At the rigid-ion Morse (force field) level, CaZn6O7 in Imm2, No. 44 shows an atomic volume of 12.4 Å³/atom.

At the PBE+D3(BJ) level, TaVSe5 in Pm, No. 6 (-1% biaxial strain in the (001) plane) (remark: doubtful: the gap is so narrow that the bands may be inverted) shows a reciprocal of the direction-averaged inverse hole effective mass of 1.346 mₑ.

At the PBEsol level, Ca2TiNbO6 in P4/mmm, No. 123 shows a heat of formation of -3.05 eV per atom.

According to HSE06, FeTa2O6 in P42/mnm, No. 136 (no spin) has a calculated bandgap of 2.15 eV.

According to PBEsol, GaBN2 in R3m, No. 160 has a cell parameter a of 2.881 Å, a unit-cell parameter c of 14.29 Å, a volumetric mass density of 5.264 g/cm^3 and a nearest-neighbor distance averaged over all atoms of 1.649 Å.

At the CHGNet 0.3.0 (machine-learned potential) level, GaAlAs2 in P3m1 (+3.6% biaxial strain in the (0001) plane) shows an E(ε) − E(0) of 10.70 meV/atom and a direction-averaged in-plane stress σip (positive for tension) of 1.854 GPa.

At the PET-OMat-S (machine-learned potential) level, In2NP in P3m1, No. 156 shows an atomic volume of 21.0 Å³/atom.

At the PET-OMat-S (machine-learned potential) level, a 2D form of SnS (+1.5% biaxial strain in its plane) shows an E(ε) − E(0) of 2.631 meV/atom and a mean normal membrane stress (tension positive) of 0.607 N/m.

At the PBEsol level, ScAl3O6 in Pm, No. 6 shows a calculated bandgap of 3.27 eV.

At the rev-vdW-DF2 level, SiAsI in P3m1, No. 156 shows a cell parameter a of 3.752 Å, a unit-cell parameter c of 6.269 Å, a volumetric mass density of 4.995 g/cm^3 and a nearest-neighbor distance averaged over all atoms of 2.632 Å.

At the PBE+D3(BJ) level, AuInBr4 in C2/m (remark: without LO-TO splitting) shows a highest optical phonon frequency at Γ of 181 1/cm.

According to PET-MAD-S 1.6 (machine-learned potential), TiMoN2 in Pmm2, No. 25 (remark: without LO-TO splitting) has a highest optical phonon frequency at Γ of 585 1/cm.